At the rev-vdW-DF2 level, GeSnSTe in Amm2 shows a lattice parameter along the a axis of 4.208 Å, a length of lattice vector b of 4.171 Å, a c-axis length of 11.81 Å, a density of 5.623 g/cm3, a mean nearest-neighbour distance of 2.677 Å and an average layer-to-layer distance of 5.906 Å.
According to PBE+D3(BJ), W2MoReS8 in Pmm2 has a lattice parameter along the a axis of 3.144 Å, a length of lattice vector b of 12.07 Å, a c-axis length of 5.453 Å, a density of 7.271 g/cm3, a mean nearest-neighbour distance of 2.396 Å and an average distance between W and its 6 nearest neighbours of 2.408 Å.
At the DFT-PBE level, a Ga dopant on a Mg site (4-fold site) in inverse spinel magnesium orthostannate in Imma (sublattice concentration 1/8) shows a lattice parameter along the a axis of 6.152 Å, a length of lattice vector b of 6.302 Å, a c-axis length of 8.709 Å, a mean dopant–neighbour distance over the 4 closest atoms of 1.952 Å and a relative change in mean atomic volume of 1.043 %.
At the PBE+D3(BJ) level, a Sb dopant on a Se site (site 2 of 3) in ordered MoSe1.5Te0.5 in P3m1 (-1.5% (0001) epitaxial strain, dopant fraction 1/27) shows a lattice parameter along the a axis of 3.281 Å, a c-axis length of 13.00 Å, a mean dopant–neighbour distance over the 3 closest atoms of 2.735 Å and a relative change in mean atomic volume of -0.306 %.
At the DFT-PBEsol level, a Sb dopant on a Si site (site 5 of 6) in Si6C5Ge in Cm (16.7% Sb doping) shows a lattice parameter along the a axis of 17.72 Å, a length of lattice vector b of 3.172 Å, a c-axis length of 5.458 Å, a mean dopant–neighbour distance over the 4 closest atoms of 2.305 Å and a relative change in mean atomic volume of 9.019 %.
According to DFT-PBEsol, ordered In0.5Al0.5P in P3m1 has a lattice parameter along the a axis of 3.999 Å and a c-axis length of 6.586 Å.
At the DFT-PBEsol level, a Cd dopant on an Al site (site 1 of 3) in Ag2Al5 in R-3m (20% Cd doping) shows a lattice parameter along the a axis of 2.908 Å, a c-axis length of 48.66 Å, a mean dopant–neighbour distance over the 12 closest atoms of 2.951 Å and a relative change in mean atomic volume of 4.377 %.
According to DFT-PBE, Li2Mg in Cmcm has a lattice parameter along the a axis of 4.885 Å, a length of lattice vector b of 10.22 Å, a c-axis length of 4.919 Å, a density of 1.032 g/cm3, a mean nearest-neighbour distance of 2.939 Å and a minimum interatomic distance of 2.933 Å.
At the DFT-PBE level, a Sr dopant on a K site (site 1 of 4) in K6BiSbS8 in Cm (8.33% Sr doping) shows a lattice parameter along the a axis of 11.44 Å, a length of lattice vector b of 10.98 Å, a c-axis length of 7.750 Å, a mean dopant–neighbour distance over the 13 closest atoms of 3.616 Å and a relative change in mean atomic volume of -1.955 %.
As measured, FeSi (P213) has a = 4.495 Å and a density of 6.1 g/cm³ (300 K). At the DFT-r2SCAN level, ε-FeSi in P213 shows a lattice parameter along the a axis of 4.403 Å, a density of 6.531 g/cm3, a mean nearest-neighbour distance of 2.254 Å and a minimum interatomic distance of 2.254 Å.
According to PBE+D3(BJ), ZrVS2Se2 in Pm has a lattice parameter along the a axis of 5.772 Å, a length of lattice vector b of 3.475 Å, a c-axis length of 6.033 Å, a density of 4.998 g/cm3, a mean nearest-neighbour distance of 2.456 Å and a ∠(a, c) of the conventional cell of 90.05 °.
According to DFT-PBE, K substituting for Ba in cubic BaSnO3 in Pm-3m (25% K) has a lattice parameter along the a axis of 4.169 Å, a mean dopant–neighbour distance over the 12 closest atoms of 2.991 Å and a relative change in mean atomic volume of -0.394 %.